Calculated properties

1. amorphous TiO2 with 4.1 OH per nm², bis(ethylcyclopentadienyl)ruthenium adsorbed on a full inhibitor layer of bis(dimethylamino)dimethylsilane (bound by SiMe2(NMe2)2 + H* → SiC4H12N* + C2H7N; 2.0 per nm²), less one molecule per cell,, 1.46 nm² cell: rev-vdW-DF2//r²SCAN+rVV10 (remark: not checked against measurements; one patch of a glass that a learned potential made) molecular adsorption energy (negative if bound) -0.90 eV
2. ZrHfO4 in Pc, migration of the Ca interstitial, an ordered alloy, path: the lowest for long-range travel along one line, charge +2: r²SCAN (remark: depends on the cell's size; a rival form or path lies close; not checked against measurements) migration volume (positive if pressure raises the barrier) 3.0 Å³, slope of the migration barrier with tensile biaxial strain in the (001) plane -76 meV/%, slope of the migration barrier with tensile strain under uniaxial stress along [100] -83 meV/%
3. GeF⁻ formation by electron attachment to gas-phase GeF2 with loss of a neutral fluorine atom: B2GP-PLYP-D3(BJ)//ωB97X-D3(BJ) (remark: not checked against measurements) thermochemical threshold energy at 0 K 4.70 eV
4. Cu (111), bare, reaction Hf(NMe2)4 → C8H23HfN4* + H* (by C-H scission; Hf(NMe2)4 = tetrakis(dimethylamido)hafnium) at a full inhibitor layer of butylamine (bound by BuNH2 → C4H10N* + ½ H2; 6.1 per nm²), less one molecule per cell,, 1.48 nm² cell: r²SCAN+rVV10 (remark: not checked against measurements; a product has no bond to the surface, and might desorb) reaction energy (from the separated reactants to the adsorbed products) 0.65 eV
5. Pd in Fm-3m, C migration by the interstitial mechanism: PBEsol + harmonic transition-state theory on rescaled r²SCAN geometries and vibrations (remark: the same calculation in r2SCAN missed its lab check on diffusivities; run without spin, though r2SCAN would give the crystal moments) log10 of the diffusivity in m²/s (100 °C) -24.8, log10 of the diffusivity in m²/s (400 °C) -16.5, log10 of the diffusivity in m²/s (800 °C) -12.7, activation energy of diffusion (Arrhenius slope at 400 °C) 1.37 eV, log10 of the diffusion prefactor D0 in m²/s (400 °C) -6.2
6. the gas-phase ion-pair formation e⁻ + 1,3-C4H6 → CH2CHCHCH⁺ (rearranged) + H⁻ + e⁻, parent molecule: 1,3-butadiene: B2GP-PLYP-D3(BJ)//ωB97X-D3(BJ) (remark: not checked against measurements) thermochemical threshold energy at 0 K 11.12 eV
7. wurtzite AlN with substitutional Mg on 12.5% of cations, charge-compensated by N vacancies on 4.17% of the N sublattice, stress-free, one quasi-random Al42Mg6N46 cell: r²SCAN (remark: the same calculation in r2SCAN+rVV10 missed its lab check) electromechanical coupling kt² 9.7 %
8. amorphous In-Ga-Zn oxide (In:Ga:Zn = 1:2:1), In atom (bonded to 5 O at 2.06 to 2.25 Å), defect-free, quenched sample 3: HSE06 on r²SCAN geometries (remark: such values missed their lab check, which had only other elements; a learned potential made the glass) quadrupole coupling C_Q of ¹¹⁵In -318 MHz
9. hcp Ru(0001) / 6 atomic planes of O-terminated rutile RuO2(100) / hcp Ru(0001) junction, listed from the bottom up, matched at 12:5:12 surface cells, strained by up to 3%, close-packed rows parallel: r²SCAN (remark: an idealized interface; a layer is distorted or partly rebuilt) interlayer spacing (between the lower Ru and the RuO2) 1.60 Å, shortest Ru-O distance (between the lower Ru and the RuO2) 2.03 Å, shortest Ru-Ru distance (between the lower Ru and the RuO2) 2.52 Å
10. gaseous RuOCl2, name: dichlorooxoruthenium: CCSD(T)//ωB97X-D3(BJ) (remark: not checked against measurements) anion vertical detachment energy 3.13 eV
11. gas-phase reaction PH2(SH) → PH + H2S: CCSD(T)//PBE0-D3(BJ) (remark: not checked against measurements; the products need a change of spin) activation enthalpy at 298 K (one step) 242.5 kJ/mol
12. m-HfO2, Mn on the Hf site, net spin 4 μB at charge +1 and 3 μB at charge 0: HSE (remark: the spin is unsure; the host also self-traps holes; such energies were too low in their lab check) vertical photoionization energy (hole release from charge +1) 1.73 eV
13. the gas-phase dissociative ionization e⁻ + RuF5 → RuF4 + F⁺ + 2 e⁻: r²SCAN-D4//ωB97X-D3(BJ) (remark: not checked against measurements) thermochemical threshold energy at 0 K 20.57 eV
14. hydroxylated monoclinic ZrO2(-111), with 4.5 bridging OH per nm², reaction O-[C4H12NSi]* + MoO2Cl2 → O-MoOCl2(O[C4H12NSi])* at a full inhibitor layer of bis(dimethylamino)dimethylsilane (bound by SiMe2(NMe2)2 + H* → SiC4H12N* + C2H7N; 2.3 per nm²), 1.33 nm² cell: r²SCAN+rVV10 (remark: not checked against measurements; the reference layer relaxed to a lower form; the top may be a constrained point on the way into the layer) transition-state energy (relative to the separated reactants) 1.33 eV
15. H/Ge(100)-(2×1) at 1 ML coverage (one H on each dimerized Ge), band of the rock of CH3 bonded to C (mixed with the rock of CH2 bonded to C and N; the 3rd highest in wavenumber of 4 such; one mode per cell) at the reacting site after the step Ge-H* + Hf(NEtMe)4 → Ge-Hf(NEtMe)3* + HNEtMe, 1.3 nm² cell: r²SCAN+rVV10 (remark: the product may have lower forms) harmonic wavenumber 791 cm-1, harmonic wavenumber with D in place of H 586 cm-1
16. MgO in the rock-salt structure, (111) film clamped to the lattice of VN, space group R-3m, pseudocubic axes a ≤ b ≤ c: GGA-PBEsol (remark: the same calculation in PBEsol on the r2SCAN+rVV10 structure missed its lab check) optical permittivity along a 3.12, optical permittivity along b 3.12, optical permittivity along c 3.12
17. amorphous In-Zn oxide (In:Zn = 2:1), O atom (bonded to 4 In; 2.73 Å from the defect) at an O vacancy (charge 0; the missing O was bonded to 3 In; nearest metals In at 1.4 Å, In at 2.1 Å, In at 2.4 Å, In at 3.3 Å and In at 3.3 Å): LAK on r²SCAN geometries (remark: such values missed their lab check; a learned potential made the glass) quadrupole coupling C_Q of ¹⁷O -3.16 MHz
18. a-InGaZnO (In:Ga:Zn = 3:1:1), In atom (neighbours O at 2.09, 2.10, 2.17, 2.20, 2.23 and 2.31 Å; nearest metal In at 3.14 Å), defect-free, quenched sample 3: r²SCAN ΔSCF (remark: not checked against measurements; a learned potential made the glass) core-level In 3d binding-energy shift (relative to its element's mean in the defect-free film) -0.28 eV
19. vacancy-compensated Al-doped Pca2₁ Hf0.5Zr0.5O2, Al on 6.25% of cation sites and vacancies on 1.56% of O sites, (111) film at -1% biaxial strain, one quasi-random Hf15Zr15Al2O63 cell, uniform polarization reversal with the polar and spacer layers swapping roles: HSE06 on r²SCAN+rVV10 geometries theoretical band gap (at the transition state) 5.2 eV
20. amorphous indium zinc oxide with an atomic In:Zn ratio of 1:2, Zn atom (neighbours O at 1.91, 1.94 and 1.95 Å; H at 1.70 Å; nearest metal In at 2.87 Å; 1.7 Å from the defect) at an O vacancy holding one H (charge -1; as H on metal; the missing O was bonded to 2 In and 2 Zn; nearest metals Zn at 1.9 Å, Zn at 2.0 Å, In at 2.2 Å, In at 2.4 Å and Zn at 3.3 Å): r²SCAN (remark: not checked against measurements; a learned potential made the glass; it may ionize in a larger cell; metals trap two of the electrons, and in HSE06 such forms are almost never as stable as charge +1; without the cell's charged background, about 0.2 eV higher per unit of positive charge; with the core hole its sign may differ) initial-state Zn 1s binding-energy shift (relative to its element's mean in the defect-free film) 0.49 eV, initial-state Zn 1s binding-energy shift (relative to the same atom without the defect) 0.53 eV
21. AlN(10-10) fully covered with Al–NH2 and N–H groups (one adsorbate per top-layer Al or N), band of the bend of NH bonded to three Al (the 2nd highest in wavenumber of 4 such; one mode per cell) at the reacting site after the step N-H* + SiMe3(NMe2) → N-SiMe3* + HNMe2, 0.9 nm² cell: GGA-PBEsol (remark: the product may have lower forms) harmonic wavenumber 956 cm-1
22. SiN:H (amorphous, H content 20 at.%, model Si44N62H26), reaction Si-H + HBr → Si-Br + H2 of one molecule with one Si-H bond, at one 1.48 Å bond picked for a low product, with the attacked Si bonded to 1 H and 3 N, and the leaving H to 1 Si, with the molecule beside it, before it reacts: r²SCAN+rVV10 (remark: the glass is a bond-switching model) Bader charge of the attacked Si 2.96 e, Bader charge of the leaving H -0.66 e, Bader charge of the molecule's Br -0.28 e, Bader charge of the transferred H 0.23 e
23. rutile SnO2 in P4_2/mnm, Na on the Sn site: r²SCAN with HSE06 band edges + a polaron self-interaction correction (remark: an unsure finite-size correction; the host's gap may be too narrow; the carriers probably lie mostly on the host's atoms) transition level above valence band (-2/-3) 2.10 eV, transition level below conduction band (-2/-3) 0.75 eV
24. gaseous W(CO)3(N2), name: tricarbonyl(dinitrogen)tungsten: ωB97M-V//ωB97X-D3(BJ) N 2p share of the extra electron's orbital in the relaxed anion 58 %, W 5d share of the extra electron's orbital in the relaxed anion 15 %, C 2p share of the extra electron's orbital in the relaxed anion 9 %, share of the extra electron's orbital in the relaxed anion that lies outside the free atoms' occupied shells 8 %, root-mean-square radius of the extra electron's orbital in the relaxed anion 2.0 Å
25. (Al + F)-doped rutile TiO2 (8-f.u. cell, 2 Ti replaced with Al, 2 O replaced with F), lowest arrangement found, stress-free, space group Cm, the ideal rutile cell's axes a ≤ b: DFT-LDA (remark: not checked against measurements) lattice constant a 4.532 Å, lattice constant b 4.532 Å, lattice constant c 2.894 Å, volume per formula unit 29.70 Å³, largest deviation of a cell angle from 90° 1.6 degrees
26. perovskite (CaTiO3)_8 containing 1 Ti-site Mg and 2 Ca-site La, lowest arrangement found, stress-free, space group P1, pseudocubic axes a ≤ b ≤ c: r²SCAN+rVV10 (remark: not checked against measurements; the perovskite cell's tilts and polarity may come from its cation order) mean bond angle at the anions that join octahedra 155.1 degrees, largest deviation of a cell angle from 90° 0.7 degrees
27. SiOCH, modeled as methylated amorphous SiO2 with 2.8 Si-CH3 and 1.4 OH per nm², reaction O-[C4H12NSi]* + Ru(EtCp)2 → O-Ru(EtCp)* + [C4H12NSi]EtCp (Ru(EtCp)2 = bis(ethylcyclopentadienyl)ruthenium) at a full inhibitor layer of bis(dimethylamino)dimethylsilane (bound by SiMe2(NMe2)2 + H* → SiC4H12N* + C2H7N; 0.7 per nm²), 1.45 nm² cell, gas at 10 Pa: transition-state theory on rev-vdW-DF2//r²SCAN+rVV10 (remark: not checked against measurements; a higher saddle may lie on the way; from a constrained structure, not a true saddle; one patch of a glass that a learned potential made; the slab may have a lower form; with estimated vibrations) log10 of the rate constant of the reaction from the adsorbed state in s⁻¹ (250 °C) -23.0
28. Ru(0001)-p(2×2)-O (θ = 1/4, hcp sites), Cl atom (bonded to In) of intact adsorbed InCl3, coverage 0.99 per nm²: r²SCAN ΔSCF on r²SCAN+rVV10 geometries (remark: its lab check passed, but had no case like this; partly dissociated, with a bond stretched by over 18%; at best metastable, as a reacted form is lower) core-level Cl 2p3/2 binding energy (from the Fermi level, calibrated to one measured line) 197.85 eV
29. the reaction HCOOH* → HCO* + OH* on Ir(111) precovered with 11.6 F per nm², 1.03 nm² cell: optB88-vdW//rev-vdW-DF2 (remark: the same calculation in rev-vdW-DF2 missed its lab check on clean surfaces' barriers) activation barrier from the adsorbed reactant 0.72 eV, reverse activation barrier from the separately adsorbed products 0.36 eV, energy of the transition state less that on the clean surface, both relative to the gas -0.72 eV
30. O vacancy near an interface of the HfO2/SiO2/Si(110) stack, 4.8 Å into the amorphous HfO2 from interface 2, the first interface of SiO2 with HfO2, at a site bonded to 3 Hf: HSE (remark: one site in one model) net spin moment (charge state +1) 1 μB, shortest distance across the vacancy, Hf-Hf (charge state +1) 3.38 Å, largest Hirshfeld spin of one atom, on Hf (charge state +1) 0.46 μB
31. vacant O site near the interface of SiO2 on the (001) surface of Si0.75Ge0.25 strained to Si, 0.7 Å into the amorphous SiO2 from interface 2, at a site bonded to 2 Si: r²SCAN (remark: one site in one model; the same calculation in HSE06 missed its lab check) effective correlation energy U (charge +1) -1.56 eV
32. vapor-phase conversion of SnCl4 and Al(CH3)3 into Sn(CH3)Cl3 and Al(CH3)2Cl by exchange of ligands: PBE0-D3(BJ)//ωB97X-D3(BJ) (remark: not checked against measurements) activation enthalpy at 298 K (from separated reactants, singlet path) -11.3 kJ/mol